Calculated properties

Crystal  Space group  Functional  Remark  Mixing energy relative to AgBC₄N₄ and AgBC₄P₄ in the P4̄3m structure [meV per atom]
AgBC₄P₂N₂  Cmm2  hybrid DFT (HSE06)  doubtful: the cell and its end members may not have kept one structure  -31.39